We ran HSE06 at r²SCAN's lattice on the H-Si pair (H_i–Si_C) in 4H-SiC (4H polytype, charge +1, Cs symmetry) and found that its minimum H-Si bond distance at the defect site is 1.480 Å.
When the H-vacancy pair (H_i–V_Si) in diamond cubic Si (charge 0, Cs symmetry) is calculated with DFT-r2SCAN, the d(H–Si) at the defect (64-atom host supercell, 1 k-point) is 1.491 Å and the net μ_spin is 1 μ_B.